Simulation summary

ωB97M-V/C-PCM//B3LYP-D4 gives the aqueous cleavage of the Si-O bond of Si(SiH3)3-OH (a cluster model of silicon) by acid hydrolysis with H3O⁺ (with 3 extra explicit water molecules and 1 M etchant, via an associative route) (remark: this method missed its lab check; the change with temperature is unreliable; rough, as its top isn't a saddle; probably too high, as the hydronium must stay beside the bond) a log10 of the Eyring rate per bond in s⁻¹ (80 °C, 1 mol/L of etchant) of 1.1 and a log10 of the Eyring rate per bond in s⁻¹ (160 °C, 1 mol/L of etchant) of 1.5.
binary-encounter-Bethe (BEB) theory on G0W0 levels//ωB97X-D3(BJ) predicts that gaseous TiEtCl2 (name: dichloro(ethyl)titanium) (remark: not checked against measurements) has a peak total electron-impact ionization cross section of 16.7 Å² and an electron energy at the peak of the ionization cross section of 71 eV.
r²SCAN with semicore states predicts that an O atom (bonded to 4 In at 2.10 to 2.39 Å) in In-Zn-O in the amorphous phase (In:Zn at. ratio 5:1) (defect-free quenched configuration #6) (remark: such values missed their lab check; a learned potential made the glass) has a quadrupole coupling C_Q of ¹⁷O of -4.24 MHz.
DLPNO-CCSD(T)/CBS//B3LYP-D4 plus ωB97M-V/SMD solvation predicts that H3O⁺-mediated Si–N hydrolysis in the SiN_x cluster model Si(NH2)3-NH2 in aqueous acid (no extra explicit waters, [etchant] = 1 mol/L, alternative (non-lowest) associative route) (remark: this method missed its lab check; with so few waters the barrier may be far off; ωB97M-V's Si-N barriers are far below those from measured etch rates) has a Gibbs energy barrier at 25 °C (largest rise from the reactants or any minimum reached first) of 67.0 kJ/mol.
rev-vdW-DF2 gives the reaction Ir(EtCp)(cod)* → Ir(cyclo[CCH2CH2CHCHCH2CH2CH])(EtCp)* + H* on Ir(111) precovered with 3.7 CO per nm² (1.61 nm² cell, cod: 1,5-cyclooctadiene) (remark: this method missed its lab check on clean surfaces' barriers; any barrier to entering the layer is left out) an energy of the transition state relative to the gas-phase reactant of -0.88 eV.
r2SCAN meta-GGA gives an O vacancy with added 2 H near the interface of Al2O3 on cation-terminated In0.5Ga0.5As(001) (0.1 Å into the In0.5Ga0.5As from interface 1, the upper cation-terminated (001) face of In0.5Ga0.5As against Al2O3) (remark: one site in one model; not checked against measurements) a binding energy (positive if bound) relative to 2 free H atoms (charge +2 before and after) of 5.58 eV, a binding energy (positive if bound) relative to 2 free H atoms (charge 0 before and after) of 4.24 eV, a binding energy (positive if bound) relative to 2 free H atoms (Fermi level at the VBM of In0.5Ga0.5As) of 4.60 eV, a binding energy (positive if bound) relative to 2 free H atoms (Fermi level at mid-gap of In0.5Ga0.5As) of 4.41 eV and a binding energy (positive if bound) relative to 2 free H atoms (Fermi level at the CBM of In0.5Ga0.5As) of 4.24 eV.
CCSD(T)//ωB97X-D3(BJ) gives the gas-phase dissociative ionization e⁻ + ReCl5 → ReCl4 + Cl⁺ + 2 e⁻ (remark: not checked against measurements) a thermochemical threshold energy at 0 K of 15.52 eV.
DD-PBE0 on HSE06 geometries gives V_O-B_Mg in magnesium monoxide [Fm-3m] (spin-1/2 center with charge 0, near-Cs symmetry) a net spin on all the B atoms of 0.50 electrons, a net spin on all the Mg atoms of 0.27 electrons and a net spin on all the O atoms of 0.23 electrons.
r²SCAN + T-matrix and Boltzmann transport gives a Fe_Si center in zinc-blende carborundum (charge state +2, 2 unpaired electrons, free-carrier scattering neglected, defect concentration 1 × 10²⁰ cm⁻³) (remark: this method missed its lab check on dopants that give free carriers; leaves out scattering by the defect's spin or reorientation) a mean phonon-defect scattering rate from the mass change alone (2 THz) of 0.070 ns⁻¹, a mean phonon-defect scattering rate from the mass change alone (3 THz) of 0.42 ns⁻¹, a mean phonon-defect scattering rate from the mass change alone (4 THz) of 1.7 ns⁻¹, a mean phonon-defect scattering rate from the mass change alone (6 THz) of 21 ns⁻¹, a mean phonon-defect scattering rate from the mass change alone (8 THz) of 100 ns⁻¹ and a mean phonon-defect scattering rate from the mass change alone (12 THz) of 41 ns⁻¹.
DD-PBE0 on HSE06 geometries predicts that Y on Hf's site next to Y on Hf's site in HfSiO4 [I41/amd] (charge 0, spin 1, about C2h symmetry, nucleus: Y with 8 O at 2.13 to 2.45 Å, part of the defect, 2.35 Å from the atom with the most spin, mean of 2 alike) (remark: the isotropic part lacks core polarization) has an isotropic ⁸⁹Y hyperfine coupling a of 3.45 MHz and an axial ⁸⁹Y hyperfine coupling b (A∥ = a + 2b) of 0.09 MHz.
rev-vdW-DF2 gives the band of the C-H stretch of CH3 bonded to Si (the lower in wavenumber of 2 such; one mode per cell) at the reacting site after the step SiMe3(NMe2) → SiMe3* + NMe2* on bare (0001)-oriented β-Si3N4 surface (supercell cross-section 1.5 nm²) (remark: such values missed their lab check in r2SCAN+rVV10; the product may have lower forms) a harmonic wavenumber of 2910 cm-1.
r²SCAN+rVV10 predicts that the removal of one surface atom as GeCl(g) on H-terminated Ge(111) (one H per top Ge atom) with 4.8 H per nm² replaced by Cl (1.25 nm^2 surface supercell) (remark: not checked against measurements; an upper bound) has a removal energy (at the easiest site found, with any ligands taken from the surface) of 4.88 eV.
ωB97M-V//r²SCAN+rVV10 gives the reaction SnH4* → Sn vacancy + SnH4(g) at a top Sn atom (originally bonded to 5 O and 1 F) on fluorinated rutile SnO2(110), with 9.3 F per nm² (1.29 nm² cell) (remark: not checked against measurements; a state may be metastable; sensitive to the slab's thickness; the last uptake includes an O atom's return to its site) a desorption energy of the etch product of 1.02 eV.
r²SCAN+rVV10 gives a Hf atom (in a molecule with no bond to the surface; bonded to 3 N and 5 C) of intact adsorbed HfCp(NMe2)3 on OH/H-terminated Si(100)-(2×1) (one of each per dimer, all OH on the same side of the dimer row) (surface coverage 0.85 nm⁻²) (remark: the surface is metastable, as it has a lower form) a shortest bond length Hf-N of 2.03 Å, a longest bond length Hf-N of 2.10 Å, a shortest bond length Hf-C of 2.49 Å, a longest bond length Hf-C of 2.56 Å and a height above the adsorbate-free surface's top heavy atom of 3.1 Å.
r²SCAN+rVV10 predicts that BCl3 adsorbed on GaAs(100)-(2×2), ending in As dimers with one H each (coverage 0.78 per nm², intact) has a deformation energy of the surface of 0.24 eV, a deformation energy of the adsorbate of 1.11 eV, an interaction energy of the deformed adsorbate and surface of -2.08 eV, a nonlocal dispersion term of the adsorption energy of -0.32 eV, a zero-point energy change on adsorption of 0.00 eV and a highest harmonic wavenumber of the adsorbate of 753 cm-1.
r2SCAN meta-GGA predicts that CdS [F-43m] (in tension along [100], other stresses relaxed) has a true tensile stress (at 15% tensile strain) of 6.35 GPa, a true tensile stress (at 17.5% tensile strain) of 7.84 GPa, a true tensile stress (at 20% tensile strain) of 9.42 GPa and a true tensile stress (at 22.5% tensile strain) of 11.1 GPa.